According to PBEsol ΔSCF on r2SCAN+rVV10 geometries, a surface W atom (bonded to 10 W, and to F and S of the adsorbate; 0.1 Å above the adsorbate-free surface's top heavy atom) beside reacted SF4 (split into S (on W) and 4 × F (on W)) on bare W(110) (coverage 0.88 per nm²) (remark: its lab check passed, but had no case like this; other products may be lower) has an E$_B$(W 4f7/2) (E$_F$ = 0, calibrated to one experimental line) of 31.62 eV and a W 4f7/2 core-level shift with respect to the substrate line of 0.23 eV.